## cubic purple gold (AuAl₂) [Fm3̄m, cubic], vacancy-mediated antimony diffusion, on the Al sublattice, in a pair with one Al vacancy
r2SCAN meta-GGA results
QTAIM charge of Sb in the ground-state configuration: 0.18 e
μ(Sb) in the lowest-energy state: 0 μB
ground-state relaxation volume: 6.4 Å^3
shortest Sb-Au distance in the lowest-energy state: 2.69 Å
shortest Sb-Al distance in the lowest-energy state: 3.09 Å